Compound, Space group, Functional, Calculated energy band gap [eV]
trigonal Ca₂PbBr₆, No. 162, HSE06+D3, 4.62